Computed values

At the r2SCAN+rVV10//rev-vdW-DF2 level, the elementary step MoOCl3* + Al* ⟶ MoOCl2* + AlCl* on Al-precovered Mo(110) at 14.3 Al per nm² (1.12 nm² cell) (remark: the same calculation in rev-vdW-DF2 missed its lab check on clean surfaces' barriers; the clean surface's value is doubtful) shows a coverage-induced shift of the transition-state energy from its clean-surface value, both relative to the gas phase of 2.55 eV.
At the RPBE//rev-vdW-DF2 level, the reaction Zn(C2H5)2* → Zn(C2H5)* + C2H5* on Ru(0001) precovered with 3.1 Me-amd per nm² (1.59 nm² cell, Me-amd: N,N'-dimethylacetamidinate) (remark: the clean surface's cell may differ in width; the clean surface's value is doubtful) shows a coverage-induced shift of the transition-state energy from its clean-surface value, both relative to the gas phase of 2.01 eV.
According to RPBE//rev-vdW-DF2, the reaction Ir(CH2CHCH2)(CO)3* → Ir(CH2CHCH2)(CO)2* + CO* on Ir(111) precovered with 7.4 O per nm² (1.61 nm² cell) (remark: the clean surface's value is doubtful) has a coverage-induced shift of the transition-state energy from its clean-surface value, both relative to the gas phase of 1.63 eV.
At the optB88-vdW//rev-vdW-DF2 level, the decomposition of NH3* into NH2* and H* over Rh(211) with MeCp preadsorbed at 1.7 × 10¹⁴ cm⁻² (1.78 nm² cell) (remark: the same calculation in rev-vdW-DF2 missed its lab check on clean surfaces' barriers; the layer has a lower arrangement that the search missed; the clean surface's cell may differ in width) shows a coverage-induced shift of the transition-state energy from its clean-surface value, both relative to the gas phase of 0.30 eV.